Calculated properties

With r2SCAN+U shifted to the HSE06 gap, we obtain for TlNiSO$_{4}$ (P2$_{1}$/m, #11) a calculated energy difference ΔE (absorption onset minus band gap) of 0.06 eV, a direct optical absorption onset E$_{onset}$ at 10 μm⁻¹ of 2.27 eV, an absorption coefficient at 589 nm from direct transitions of 0.00 per μm and an ideal PCE at 0.5 μm absorber thickness (direct transitions only) of 17.6 %.

Calculations on MnSnS$_{4}$ (P2/m, #10) with r2SCAN+rVV10 shifted to the HSE06 gap yield a calculated energy difference ΔE (absorption onset minus band gap) of 0.50 eV, a direct optical absorption onset E$_{onset}$ at 10 μm⁻¹ of 1.68 eV, an absorption coefficient at 589 nm from direct transitions of 26 per μm and an ideal PCE at 0.5 μm absorber thickness (direct transitions only) of 19.4 %.